Within r2SCAN, Li₂NiN (space group #191) (no spin) is found to have a cell volume per atom of 10.7 Å³/atom. Ba3Si4H2 (space group P42/mnm) was studied in r2SCAN, where its cell volume per atom equals 25.3 Å³/atom. Within r2SCAN+rVV10, NbSI (space group #216) is found to have a cell volume per atom of 25.6 Å³/atom. Bi₃O₃(OH)Cl₂ (space group #1) was studied in r2SCAN, where its cell volume per atom equals 19.3 Å³/atom.